First-principles data

crystal; symmetry; functional; remark; alloy formation enthalpy from the I4̄ parent compounds AgAuGa₂Se₄ and AgAuAl₂Se₄ [meV atom⁻¹]
AgAuAlGaSe4; I-4; PBEsol+D3; doubtful: it includes the strain energy of another functional's geometry; 1.248